formula & space group & case & method & remark & result \\
\hline
Ni-Ag-Cu-In compound NiAgCu$_{2}$In$_{2}$ & P3m1 & Pd-for-Ag substitution, sublattice concentration 1/6 & r2SCAN & - & average DOS within approximately ±0.4 eV of the Fermi level 0.345 states/eV per atom \\
Hf3Zr4Sc5Co2Bi4 & Amm2 & - & PBEsol & - & average DOS within approximately ±0.4 eV of the Fermi level 0.867 states/eV per atom; E$_{mix}$ (ref. Hf$_{4}$Zr$_{2}$CoBi$_{2}$ and Zr$_{2}$Sc$_{4}$CoBi$_{2}$, both Amm2) 35.23 meV per atom \\
Nb-Mo-Fe compound Nb$_{4}$Mo$_{3}$Fe & Pmmm & - & PBEsol & - & average DOS within approximately ±0.4 eV of the Fermi level 0.705 states/eV per atom; spin polarisation in the vicinity of the Fermi level 6.52 %; maximum site-projected spin moment 0.477 Bohr magnetons \\
ytterbium nickel phosphide (Yb$_{2}$Ni$_{12}$P$_{7}$) & P$\bar{6}$ & - & HSE06 & doubtful: the average over energy may be far from the value at the Fermi level itself, and can even change the other way & average DOS within approximately ±0.4 eV of the Fermi level 0.406 states/eV per atom \\